DFT results

At the r2SCAN + one-dimensional multiphonon theory with HSE06 coupling level, a W atom occupying a Hf lattice site (W_{Hf}) in HfO2 (Pca21) (total magnetic moment 0 μB for q = +2 and 1 μB for q = +1) (remark: other routes probably dominate; such values missed their lab check badly, and real capture can be far faster) shows an electron trapping cross-section at room temperature, direct multiphonon mechanism, trap charge +2 before capture of 1.9e-21 cm² and a hole capture cross section by direct multiphonon emission at room temperature for the defect in charge state +1 of 1.4e-23 cm².
According to HISS + one-dimensional multiphonon theory with HSE06 coupling, Zn on Si's site next to interstitial Cr in diamond cubic Si (Fd-3m) (net spin 4 μB at charge 0 and 5 μB at charge -1) (remark: the carrier changes its orbital on the way; depends on where the coupling is taken; such values missed their lab check badly, and real capture can be far faster) has an electron trapping cross-section at room temperature, direct multiphonon mechanism, trap charge 0 before capture of 2.1e-17 cm².
At the r2SCAN + one-dimensional multiphonon theory with HSE06 coupling level, an Au atom occupying a Ga lattice site (Au_{Ga}) in monoclinic Ga2O3 (Ga site surrounded by 6 O atoms averaging 2.00 Å away, m_tot(q = -1) = 1 μB, m_tot(q = -2) = 0 μB) (remark: it has rearranged away from the named sites; one vibration describes it poorly; the host also self-traps holes; other routes probably dominate; such values missed their lab check badly, and real capture can be far faster) shows a hole capture cross section by direct multiphonon emission at room temperature for the defect in charge state -2 of 1.7e-18 cm².
At the r2SCAN + one-dimensional multiphonon theory with HSE06 coupling level, the Li-Al pair (Li_{Zn}–Al_{Ga}) in ZnGaInO4 (P2/m) (cation-ordered structure, total magnetic moment 1 μB for q = 0 and 0 μB for q = -1) (remark: the pair isn't bound at some charges; depends on the cell's size; from an extrapolated curve; near or past the s-wave limit, so it only shows fast capture; such values missed their lab check badly, and real capture can be far faster) shows a hole capture cross section by direct multiphonon emission at room temperature for the defect in charge state -1 of 1.6e-14 cm².
At the HISS + one-dimensional multiphonon theory with HSE06 coupling level, a Cd atom occupying a Zr lattice site (Cd_{Zr}) in baddeleyite (ZrO2) (total magnetic moment 1 μB for q = +1 and 0 μB for q = 0) (remark: the same atoms are lower as another defect; the carrier changes its orbital on the way; the host also self-traps holes; from an extrapolated curve; near or past the s-wave limit, so it only shows fast capture; such values missed their lab check badly, and real capture can be far faster) shows a hole capture cross section by direct multiphonon emission at room temperature for the defect in charge state 0 of 4.1e-14 cm².
According to r2SCAN + one-dimensional multiphonon theory with HSE06 coupling, La on Al's site next to a vacancy of O in α-Al2O3 (R-3c) (net spin 1 μB at charge -1 and 0 μB at charge -2) (remark: the spin is unsure; a lower electronic state was found; one charge would lose its carrier to a band; depends on where the coupling is taken; such values missed their lab check badly, and real capture can be far faster) has an electron trapping cross-section at room temperature, direct multiphonon mechanism, trap charge -1 before capture of 3.8e-23 cm².
According to HISS + one-dimensional multiphonon theory with HSE06 coupling, an As atom occupying a N lattice site (As_{N}) in AlN (total magnetic moment 1 μB for q = +3 and 2 μB for q = +2) (remark: the spin is unsure; a lower electronic state was found; one vibration describes it poorly; the repulsion is overstated; such values missed their lab check badly, and real capture can be far faster) has a hole capture cross section by direct multiphonon emission at room temperature for the defect in charge state +2 of 3e-23 cm².
According to DD-r2SCAN + one-dimensional multiphonon theory with HSE06 coupling, a Ga atom occupying a Sn lattice site (Ga_{Sn}) in rutile SnO2 (total spin moment of 2 μB in the +1 charge state and 1 μB in the 0 charge state, with a metastable structure in the 0 charge state) (remark: from an extrapolated curve; such values missed their lab check badly, and real capture can be far faster) has a hole capture cross section by direct multiphonon emission at room temperature for the defect in charge state 0 of 1.2e-14 cm².
According to HISS + one-dimensional multiphonon theory with HSE06 coupling, the H-Al pair (H_{i}–Al_{Si}) in beta-Si3N4 (P63/m) (total spin moment of 0 μB in the 0 charge state and 1 μB in the -1 charge state, with a metastable structure in the 0 charge state) (remark: a lower electronic state was found; one charge is never the lowest (negative U); the carrier changes its orbital on the way; one vibration describes it poorly; from an extrapolated curve; such values missed their lab check badly, and real capture can be far faster) has an electron trapping cross-section at room temperature, direct multiphonon mechanism, trap charge 0 before capture of 2.1e-17 cm².
At the r2SCAN + one-dimensional multiphonon theory with HSE06 coupling level, interstitial H (H_{i}) in zinc-blende ZnS (total magnetic moment 1 μB for q = 0 and 0 μB for q = -1) (remark: one charge is never the lowest (negative U); such values missed their lab check badly, and real capture can be far faster) shows an electron trapping cross-section at room temperature, direct multiphonon mechanism, trap charge 0 before capture of 3.7e-16 cm².
According to r2SCAN + one-dimensional multiphonon theory with HSE06 coupling, the N-N pair (N_{i}–N_{C}) in 4H-SiC (k configuration on the C sublattice, M(q = +2) = 0 μ_B, M(q = +1) = 1 μ_B) (remark: the pair isn't bound at some charges; such values missed their lab check badly, and real capture can be far faster) has a hole capture cross section by direct multiphonon emission at room temperature for the defect in charge state +1 of 4.9e-19 cm².
At the r2SCAN + one-dimensional multiphonon theory with HSE06 coupling level, K on Ga's site in wurtzite GaN (P63mc) (net spin 0 μB at charge +2 and 1 μB at charge +1) (remark: the spin is unsure; may be a broken-symmetry spin state; the carrier changes its orbital on the way; one charge would lose its carrier to a band; from an extrapolated curve; such values missed their lab check badly, and real capture can be far faster) shows a hole capture cross section by direct multiphonon emission at room temperature for the defect in charge state +1 of 5.9e-19 cm².
According to r2SCAN + one-dimensional multiphonon theory with HSE06 coupling, the Na-Ge pair (Na_{i}–Ge_{Si}) in α-quartz SiO2 (P3221) (total spin moment of 0 μB in the +1 charge state and 1 μB in the 0 charge state, with a metastable structure in the 0 charge state) (remark: one charge is never the lowest (negative U); from an extrapolated curve; near or past the s-wave limit, so it only shows fast capture; such values missed their lab check badly, and real capture can be far faster) has an electron trapping cross-section at room temperature, direct multiphonon mechanism, trap charge +1 before capture of 7.4e-13 cm².
At the DD-r2SCAN + one-dimensional multiphonon theory with HSE06 coupling level, a Fe atom occupying a Ti lattice site (Fe_{Ti}) in rutile TiO2 (P42/mnm) (total magnetic moment 3 μB for q = +1 and 4 μB for q = 0) (remark: one charge is never the lowest (negative U); the spin is unsure; depends on the cell's size; from an extrapolated curve; other routes probably dominate; such values missed their lab check badly, and real capture can be far faster) shows an electron trapping cross-section at room temperature, direct multiphonon mechanism, trap charge +1 before capture of 7.7e-23 cm².
According to HISS + one-dimensional multiphonon theory with HSE06 coupling, interstitial H in cubic BAs (F-43m) (net spin 0 μB at charge +1 and 1 μB at charge 0) (remark: from an extrapolated curve; other routes probably dominate; such values missed their lab check badly, and real capture can be far faster) has an electron trapping cross-section at room temperature, direct multiphonon mechanism, trap charge +1 before capture of 1.7e-21 cm².
At the DD-r2SCAN + one-dimensional multiphonon theory with HSE06 coupling level, a Cu atom occupying a Ti lattice site (Cu_{Ti}) in antiferrodistortive TiSrO3 (total magnetic moment 2 μB for q = -1 and 1 μB for q = -2) (remark: depends on the cell's size; may include a distortion of the host itself; from an extrapolated curve; depends on where the coupling is taken; such values missed their lab check badly, and real capture can be far faster) shows an electron trapping cross-section at room temperature, direct multiphonon mechanism, trap charge -1 before capture of 1.6e-18 cm².
At the HSE06 + one-dimensional multiphonon theory level, the N-C pair (N_{Ge}–C_{Ge}) in Ge (total magnetic moment 1 μB for q = 0 and 0 μB for q = -1) (remark: from an extrapolated curve; other routes probably dominate; such values missed their lab check badly, and real capture can be far faster) shows a hole capture cross section by direct multiphonon emission at room temperature for the defect in charge state -1 of 5.7e-15 cm², a hole capture cross section by direct multiphonon emission at 150 K for the defect in charge state -1 of 1.9e-15 cm², a hole capture cross section by direct multiphonon emission at 450 K for the defect in charge state -1 of 9.9e-15 cm², a Cp (300 K, direct multiphonon capture, defect charge q = -1 before capture) of 1.1e-07 cm³/s and a thermal activation energy of σp near 300 K, hole capture by the defect in charge state -1 of 0.04 eV.
At the HISS + one-dimensional multiphonon theory with HSE06 coupling level, a Sn atom occupying a La lattice site (Sn_{La}) in hexagonal La2O3 (total magnetic moment 1 μB for q = 0 and 0 μB for q = -1) (remark: one charge is never the lowest (negative U); the host also self-traps holes; other routes probably dominate; such values missed their lab check badly, and real capture can be far faster) shows a hole capture cross section by direct multiphonon emission at room temperature for the defect in charge state -1 of 1.1e-21 cm².
At the r2SCAN + one-dimensional multiphonon theory with HSE06 coupling level, interstitial N (N_{i}) in ZrHfO4 (Pc) (total magnetic moment 1 μB for q = -2 and 0 μB for q = -3) (remark: one charge is never the lowest (negative U); the same atoms are lower as another defect; the host also self-traps holes; other routes probably dominate; such values missed their lab check badly, and real capture can be far faster) shows a hole capture cross section by direct multiphonon emission at room temperature for the defect in charge state -3 of 2.5e-17 cm².
At the HISS + one-dimensional multiphonon theory with HSE06 coupling level, Hf on In's site next to a vacancy of O in bixbyite In2O3 (Ia-3) (on the In site with 6 O neighbours at a mean 2.19 Å, net spin 1 μB at charge +2 and 0 μB at charge +1) (remark: the pair isn't bound at some charges; from an extrapolated curve; near or past the s-wave limit, so it only shows fast capture; such values missed their lab check badly, and real capture can be far faster) shows an electron trapping cross-section at room temperature, direct multiphonon mechanism, trap charge +2 before capture of 8.6e-12 cm².
According to DD-r2SCAN + one-dimensional multiphonon theory with HSE06 coupling, a C atom occupying a N lattice site (C_{N}) in c-BN (total magnetic moment 1 μB for q = 0 and 0 μB for q = -1) (remark: from an extrapolated curve; near or past the s-wave limit, so it only shows fast capture; such values missed their lab check badly, and real capture can be far faster) has a hole capture cross section by direct multiphonon emission at room temperature for the defect in charge state -1 of 2.2e-13 cm².
According to HSE06 + one-dimensional multiphonon theory, the H-vacancy pair (H_{i}–v_{Zn}) in ZnO (total magnetic moment 1 μB for q = 0 and 0 μB for q = -1) (remark: from an extrapolated curve; near or past the s-wave limit, so it only shows fast capture; such values missed their lab check badly, and real capture can be far faster) has a hole capture cross section by direct multiphonon emission at room temperature for the defect in charge state -1 of 1.1e-12 cm², a hole capture cross section by direct multiphonon emission at 150 K for the defect in charge state -1 of 2.3e-12 cm², a hole capture cross section by direct multiphonon emission at 450 K for the defect in charge state -1 of 7.1e-13 cm², a Cp (300 K, direct multiphonon capture, defect charge q = -1 before capture) of 1e-05 cm³/s and a thermal activation energy of σp near 300 K, hole capture by the defect in charge state -1 of -0.03 eV.